Simulation summary

We ran LAK with a full core hole on r2SCAN geometries on an O atom (neighbours Ga at 1.84 Å (which has 4 O), Zn at 2.04 Å (5 O), Ga at 2.18 Å (5 O), In at 2.27 Å (6 O)) in amorphous 1:4:1 indium-gallium-zinc oxide (non-defective cell, melt-quench realization 5, spectrum broadened by 1 eV, photon energies calibrated using the experimental ZnO peak) (remark: such values missed their lab check; a learned potential made the glass) and found that its onset of the O K-edge absorption (where the cross-section reaches 0.25 Mb) is 532.34 eV, its centroid of the O K-edge absorption (over 528 to 548 eV) is 538.35 eV, its peak energy of the O K-edge absorption (1st of 2 peaks) is 534.1 eV and its peak energy of the O K-edge absorption (2nd of 2 peaks) is 538.5 eV.

We ran optB86b-vdW on r2SCAN geometries on dissolved La in Ta₂N (No. 162) (chemical potentials bounded by the elemental phases or spontaneous vacancy formation, competing compounds not considered) (remark: the same calculation in r2SCAN missed its lab check) and found that its equilibrium activation energy of diffusion by Ta vacancies, from its most stable site (Ta-rich) is 5.92 eV and its equilibrium activation energy of diffusion by Ta vacancies, from its most stable site (N-rich) is 4.37 eV.

When silver diffusion by exchange with a vacancy in Al (No. 225) (occupying the Al lattice site, associated with a missing Al atom) is calculated with PBEsol on r2SCAN geometries (remark: the same calculation in r2SCAN missed its lab check on differences between solutes), the activation energy of diffusion with equilibrium vacancies is 1.24 eV and the activation energy of diffusion at a fixed vacancy concentration is 0.55 eV.

When Cd on Mg's site in MgO (Fm-3m) (neutral) is calculated with PBEsol (partly with r2SCAN force constants) + T-matrix (remark: not checked against measurements), the lowest resonant phonon-scattering frequency (sharp or broad, from the scattering phase shifts) is 4.2 THz.